Calculated properties

crystal	case	theory	remark	result
t-Hf0.5Zr0.5O2 (101) slab in vacuum (P42/nmc, 6 cation layers)	orientation referred to a 3.6 × 3.6 × 5.2 Å cell, alternate Hf and Zr planes, clean slab, 2 Sm replacing Hf and 1 O vacancy per 45 Å² lateral cell, dopants in the second cation plane	r2SCAN+rVV10	not checked against measurements	Sm incorporation energy from bixbyite Sm2O3 with monoclinic HfO2 formed -0.705 eV per Sm; doping-induced change in the vacuum level difference (dopant-side surface minus opposite surface) -1.24 eV
freestanding anatase (I41/amd) TiO2 (101) slab with 6 cation layers	2×1 in-plane supercell, bare slab, 2 Sm replacing Ti plus 1 O vacancy in a 39 Å² cell, dopants in the topmost cation layer	LDA on r2SCAN+rVV10 geometries	not checked against measurements	solution energy (taking up bixbyite Sm2O3 and giving off rutile TiO2) 0.588 eV per Sm; doping-induced change in the vacuum level difference (dopant-side surface minus opposite surface) -1.51 eV